{"formula": "gas-phase formation of TiCl4 and CH4 from Ti(CH3)Cl3 and HCl by protonolysis", "xc": "ωB97X-D3(BJ)", "length of the reacting Ti–C bond in the first reactant [Å]": 2.01, "Mayer bond order of the first reactant's reacting titanium–carbon bond": 1.20, "Hirshfeld charge of Ti in the first reactant [e]": 0.45, "internuclear distance of the reacting H–Cl bond in the second reactant [Å]": 1.28, "Mayer bond order in reactant 2 of the H–Cl bond involved in the reaction": 0.99}
{"formula": "free-standing (001) slab of polar orthorhombic (Pca21) Hf0.5Zr0.5O2 with 6 cation layers", "case": "polar axis c, Hf and Zr in alternate planes, in-plane lattice relaxed, with areas as cut, with 1 × (OH⁻ added on the positive face and H⁺ added on the negative face) per 26 Å² cell", "xc": "HSE06 on r²SCAN+rVV10 geometries", "remark": "not checked against measurements; sensitive to the arrangement of H; the k-mesh can miss a band edge", "ionization energy at the positive polar face [eV]": 7.29, "ionization energy (IE) at the face with negative polarization charge [eV]": 7.04, "EA (positive polar face) [eV]": 2.18, "χ (P⁻ surface) [eV]": 1.93, "theoretical energy gap (counting any surface states) [eV]": 5.10}
{"formula": "diamond cubic Si", "case": "Ba_Si", "xc": "r2SCAN", "remark": "this charge state isn't settled; may be far off, from a poor partition", "Bader charge on Ba for defect charge state q = +2 [e]": 1.26}
{"formula": "reaction Ru(acac)2(CO)2(g) + SiH4(g) → RuSi(s) + 2 CH3CHO(g) + 2 C2H4(g) + 4 CO(g) + H2(g)", "case": "acac: acetylacetonate", "xc": "CCSD(T) with measured sublimation enthalpies and rev-vdW-DF2's formation energy of the solid", "Δ_rH(298 K) [eV]": 2.76}
{"formula": "4H-SiC", "sg": "P63mc", "case": "Co on C's site, 4H polytype, quasi-cubic (k) C site, charge -1, Co relaxed off the site, like an interstitial beside a vacancy", "xc": "HSE06", "remark": "from a small supercell, whose images affect the defect strongly", "interatomic distance from Co to each of its 2nd to 3rd nearest Si among the neighbours of Co and of its original site [Å]": 2.09, "longitudinal force constant between Co and each of the 2nd to 3rd nearest Si atoms neighboring it or its starting site [eV/Å²]": 12.8, "interatomic distance between Co and the 4th through 5th closest of the silicon atoms adjacent to it or to its unrelaxed position [Å]": 2.41, "longitudinal spring constant between cobalt and its 4th through 5th nearest silicon atoms among the neighbors of its relaxed and initial positions [eV/Å²]": 2.5, "6th shortest Co···Si contact distance among Si atoms adjacent to Co or to its initial position [Å]": 2.43, "longitudinal spring constant between cobalt and its 6th nearest silicon atom among the neighbors of its relaxed and initial positions [eV/Å²]": 1.9}
{"formula": "dipolar dissociation (DD) channel e⁻ + SiH(NH2)3 → [NH2]⁻ + [SiH(NH2)2]⁺ + e⁻ (gas phase)", "xc": "PBE0-D3(BJ)//ωB97X-D3(BJ)", "remark": "not checked against measurements", "thermodynamic threshold energy at 0 K [eV]": 9.92}
{"formula": "solid Ga2(C11H24Te2)Cl6 (C11H24Te2 has SMILES CC(C)(C)[Te]CCC[Te]C(C)(C)C)", "case": "molecular solid, P-1, 2 f.u. per primitive cell", "xc": "PBE0-D4//rev-vdW-DF2", "remark": "the same calculation in rev-vdW-DF2 missed its lab check on differences between like compounds; melting and decomposition are ignored; this method overstates metal-organics' vapor pressures, on average over tenfold", "base-10 logarithm of the vapor pressure in Pa at 25 °C": -13.7, "base-10 logarithm of the vapor pressure in Pa at 275 °C": 1.0, "base-10 logarithm of the vapor pressure in Pa at 325 °C": 2.4, "base-10 logarithm of the vapor pressure in Pa at 375 °C": 3.6, "sublimation temperature at 1 Torr vapor pressure [K]": 588}
{"formula": "Pd–Os pair (neutral atoms, isolated)", "case": "lowest electronic state found, head-on collision, vs. center-of-mass energy", "xc": "scalar-relativistic r²SCAN", "remark": "not checked against measurements", "distance of closest approach at 300 eV [Å]": 0.961, "distance of closest approach at 1000 eV [Å]": 0.732, "distance of closest approach at 3000 eV [Å]": 0.539}
{"formula": "amorphous WO3 surface bearing 4.1 OH groups per square nanometer, a model of the native oxide on W metal", "case": "reaction RuCpEt(CO)2 → Ru(C5H5)(CO)2* + Et* (RuCpEt(CO)2 = dicarbonyl(cyclopentadienyl)(ethyl)ruthenium), A = 1.46 nm², P = 10 Pa", "xc": "transition-state theory on optB88-vdW//r²SCAN+rVV10", "remark": "r2SCAN+rVV10 missed its lab check on sticking probabilities; from a constrained structure, not a true saddle; one patch of a glass that a learned potential made; the product can fall back, so it assumes a further step that takes 1 s; with estimated vibrations", "log10 of the net turnover frequency in s⁻¹ at 150 °C, neglecting competing reactions": -12.4, "log10 of the net turnover frequency in s⁻¹ at 250 °C, neglecting competing reactions": -12.7, "log10 of the net turnover frequency in s⁻¹ at 350 °C, neglecting competing reactions": -12.9, "log10 of the net turnover frequency in s⁻¹ at 450 °C, neglecting competing reactions": -13.0}
{"formula": "gaseous InCl(OEt)", "case": "name: chloro(ethoxo)indium", "xc": "binary-encounter-Bethe (BEB) theory on Hartree-Fock orbitals with an ωB97M-V threshold", "remark": "not checked against measurements", "k_ion (Maxwellian electrons, k_BT = 2 eV) [m³/s]": 3.2e-16, "k_ion (Maxwellian electrons, k_BT = 3 eV) [m³/s]": 2.6e-15, "k_ion (Maxwellian electrons, k_BT = 5 eV) [m³/s]": 1.7e-14, "k_ion (Maxwellian electrons, k_BT = 10 eV) [m³/s]": 9e-14}
{"formula": "boron substituting for aluminum at the 180-degree domain wall on (10-10) in wurtzite AlN", "case": "zigzag IDB*, -2% biaxial strain perpendicular to c, q = 0, 92 Å² of wall per defect, moving wall constrained to stay flat", "xc": "HSE06 on r²SCAN+rVV10 geometries", "remark": "not checked against measurements", "domain-wall step barrier through the defect, easier direction [eV]": 3.407, "activation energy for the domain wall to step through the defect (harder direction) [eV]": 3.520, "highest overall energy barrier for domain-wall motion past the defect in the easier direction [eV]": 4.006, "highest overall energy barrier for domain-wall motion past the defect in the harder direction [eV]": 4.006, "domain-wall propagation barrier in the absence of the defect, at equal wall area [eV]": 3.769}
{"formula": "Sr-substituted polar orthorhombic ZrO2 with Sr on 6.25% of cation sites and 3.12% of the O sites vacant to compensate it", "case": "(001)-oriented film at 0% biaxial strain, single Zr30Sr2O62 special quasirandom structure", "xc": "PBEsol", "remark": "not checked against measurements", "cell parameter a [Å]": 5.279, "unit-cell parameter b [Å]": 5.056, "lattice parameter c [Å]": 5.122}
{"formula": "polar orthorhombic (Pca2_1) ZrO2, Gd on 6.25% of cation sites, Ge on 3.12% of cation sites, compensating O vacancies on 1.56% of O sites", "case": "σ = 0, Zr29Gd2GeO63 SQS (one configuration), lowest path found for P reversal of 32 f.u., no constraint on the path", "xc": "r2SCAN", "remark": "not checked against measurements; its saddle is one of uniform reversal", "energy barrier to polarisation reversal, ΔE_b [meV per formula unit]": 25.4}
{"formula": "surface reaction Si2H6(ads) + F(ads) → SiH3SiH2(ads) + HF(ads) on Mo(111)", "xc": "r²SCAN+rVV10//rev-vdW-DF2", "remark": "not checked against measurements", "surface reaction energy ΔE, each adsorbate in its own cell [eV]": -0.20}
{"formula": "single vanadium adatom on suspended monolayer MoS2 (1H polytype) without defects", "xc": "RPBE on r²SCAN+rVV10 geometries", "remark": "not checked against measurements; assumes that the spin changes freely", "trans-sheet penetration energy barrier measured from the as-landed position [eV]": 2.48}
{"formula": "CH3CH⁻ + H dissociation channel of electron attachment to an isolated C2H5 molecule", "case": "parent molecule: ethyl radical", "xc": "r²SCAN-D4//ωB97X-D3(BJ)", "remark": "not checked against measurements", "thermodynamic threshold energy at 0 K [eV]": 4.24}
{"formula": "amorphous HfO2 layer between (001)-oriented TiN electrodes with an additional 5.2 oxygen atoms per square nanometre", "case": "Ti atom (bonded to 1 C at 1.99 Å and 5 N at 2.09 to 2.32 Å; bonded to the added C; 2.0 Å into the electrode from the electrode's outer plane) at interstitial C (in the electrode's outer plane) in a stack", "xc": "r²SCAN ΔSCF", "remark": "atoms' shifts narrowly missed their lab check; one small model of the interface; the stack has a lower, rebuilt form; includes a wider rearrangement of the stack; atoms move off their sites", "E_B(Ti 2p3/2) relative to E_F, calibrated to one measured peak [eV]": 455.05, "Ti 2p core-level shift relative to the mean binding energy inside the defect-free electrode [eV]": 0.00}
{"formula": "W", "sg": "Im-3m, cubic", "case": "Rh_W at the 1/2⟨111⟩ edge dislocation, b = 1/2⟨111⟩, ξ ∥ ⟨112⟩, (110) glide plane, defect repeated periodically every 7.7 Å along the line", "xc": "PBEsol", "nearest-neighbor distance of Rh in the bulk [Å]": 2.75, "Löwdin charge of Rh in the bulk [e]": 0.23}
{"formula": "the fcc Ir(111) / 1 atomic plane of bcc W(110) / fcc Ir(111) junction", "case": "listed from the bottom up, matched at 15:14:15 surface cells, strained by up to 1.8%, each crystal's close-packed rows turned from the last one's by 11° then 11°, the two leads twinned", "xc": "RPBE", "remark": "the same calculation in r2SCAN missed its lab check; an idealized interface; a layer is distorted or partly rebuilt", "adhesion energy between the tungsten layer and the upper iridium [J m⁻²]": 5.93}
{"formula": "H_i in a-Ga-Zn-O (Ga:Zn = 2:1)", "case": "168-atom supercell, sample 1", "xc": "HISS", "remark": "a learned potential made the glass; not checked against measurements", "level depth E_C − ε(+1/-1) with each charge at its own most stable site (charge -1 limited to the hydride form) [eV]": 0.16, "thermodynamic (+1/-1) level measured downwards from the conduction band minimum, with the site optimized separately for each charge state [eV]": 0.18}
{"formula": "Cu substituting for Al at the Σ9 (221)[1-10] symmetric tilt grain boundary in CsCl-type NiAl", "case": "1.35 solute atoms per nm²", "xc": "PBEsol + Landauer transport", "remark": "the same calculation in r2SCAN missed its lab check on pure metals' clean boundaries; a lower structure may exist; may not be converged", "RA_doped − RA_clean [fΩ m²]": 0, "areal resistance [fΩ m²]": 1.06, "mean electron reflectivity [%]": 53.1, "Landauer conductance per unit cross-sectional area [×10¹⁵ S/m²]": 0.4993}
{"formula": "aqueous cleavage of the Si-Si bond of Si(SiH3)(NH2)(OH)-SiH3 (a cluster model of silicon with nitrogen) by water", "case": "pure water, 3 explicit water molecules added, via the associative pathway", "xc": "DLPNO-CCSD(T)/CBS//B3LYP-D4 plus ωB97M-V/SMD solvation", "remark": "this method missed its lab check", "overall free-energy barrier ΔG‡ (25 °C, largest climb from the reactants or any earlier minimum) [kJ mol⁻¹]": 83.1, "log₁₀(k_TST/s⁻¹) per bond (pure H₂O, 25 °C)": -1.8}
{"formula": "reaction [Sb(OH)4]⁻ + C2H5NO2 ⇌ [Sb(C2H4NO2)(OH)3]⁻ + H2O in aqueous solution", "case": "ligand, in any protonation state: glycinate", "xc": "ωB97M-V/SMD//B3LYP-D4 with 12 explicit outer waters", "remark": "not checked against measurements, and ωB97M-V/SMD's mean absolute error on binding constants is 1.8 log units", "base-10 logarithm of the equilibrium constant at 25 °C": 1.3, "standard Gibbs free energy of reaction at 25 °C [kJ mol⁻¹]": -7.4}
{"formula": "the gas-phase reaction AlHI2 → AlI2 + H", "xc": "ωB97M(2)//PBE0-D3(BJ)", "remark": "not checked against measurements", "BDE_298 [kJ mol⁻¹]": 336.0}